Computed values

adsorption system of GeH4 on hydroxylated ZrO2(-111) (monoclinic phase), 4.5 bridging OH nm^-2, coverage 0.75 per nm², intact / RPBE-D3//r2SCAN+rVV10 (remark: not checked against measurements) / adsorption energy (negative if bound) -0.38 eV
TiSi2 (Fddd, No. 70), substitutional vanadium on the silicon site, with a the shortest axis and c the longest / PBEsol (remark: not checked against measurements) / formation energy relative to that of V's most stable site (extreme Ti-rich limit, where a native defect costs no energy) 0.10 eV / formation energy relative to that of V's most stable site (extreme Si-rich limit, where a native defect costs no energy) 5.40 eV / formation energy relative to that of V's most stable site (chemical potentials midway between their two extremes) 2.75 eV
gaseous ZrI4, 10 Pa in 100 Pa of N2 / unimolecular rate theory on ωB97M-V//PBE0-D3(BJ) (remark: this method missed its lab check on main-group rates) / log10 of an upper bound on the total one-step unimolecular decomposition rate in s⁻¹ (100 °C) -25.6 / log10 of an upper bound on the total one-step unimolecular decomposition rate in s⁻¹ (200 °C) -17.0 / log10 of an upper bound on the total one-step unimolecular decomposition rate in s⁻¹ (300 °C) -11.6 / log10 of an upper bound on the total one-step unimolecular decomposition rate in s⁻¹ (400 °C) -8.0 / temperature at which an upper bound on the total one-step unimolecular decomposition rate reaches 0.01 s⁻¹ 690 °C
θ-TaN(0001), with a full layer of NH in the places of the next N, reaction N-H* + HfCl4 → N-HfCl3* + HCl, 0.89 nm² cell, gas at 10 Pa / transition-state theory on r2SCAN+rVV10 (remark: this method missed its lab check on sticking probabilities; its electronic state is in doubt) / Arrhenius activation energy of the reaction from the adsorbed state (250 °C) 0.31 eV / log10 of the prefactor of the reaction from the adsorbed state in s⁻¹ (250 °C) 13.0 / log10 of the rate constant of the reaction from the adsorbed state in s⁻¹ (250 °C) 10.0 / log10 of the reverse rate constant in s⁻¹ (250 °C) 6.9 / log10 of the reaction probability per collision (250 °C) 0.0
NiSi (Pmmn), (110) top surface, current along [1-10], single crystal with fully diffuse surfaces, with the a axis shorter than b / r2SCAN + a Boltzmann size-effect model (remark: not checked against measurements; its bulk resistivity comes from a calculation that missed its lab check) / square-wire resistivity at 295 K (5 nm wide) 37.0 μΩ cm / square-wire resistivity at 295 K (10 nm wide) 24.3 μΩ cm / square-wire resistivity at 295 K (20 nm wide) 17.6 μΩ cm
Si2Cl6 on a Si(100)-(2×1) slab whose dimers each hold one OH and one H, with all OH on the same side of the row, coverage 0.85 per nm², intact / r2SCAN+rVV10 (remark: not checked against measurements) / adsorption energy (negative if bound) -0.62 eV
hydrogen interstitial near the heterointerface of an amorphous HfO2 film on amorphous In3GaZn2O8, 3.0 Å into the amorphous In3GaZn2O8 from interface 1, bonded to 1 O at charge +1, bonded to 2 O at charge -1, Fermi level at the VBM of amorphous In3GaZn2O8, against H2 molecules / HSE06 (remark: one site in one model; not checked against measurements) / formation energy (charge +1) -2.85 eV
α-Si3N4, substitutional selenium on the nitrogen site (Se_{N}), on the 6c site with 3 Si neighbours at a mean 1.73 Å / r2SCAN with HSE06 band edges (remark: an unsure finite-size correction; a charge may not be stable; the host's gap may be too narrow; this method missed its lab check) / transition level above valence band (-2/-3) 5.02 eV / transition level below conduction band (-2/-3) 1.11 eV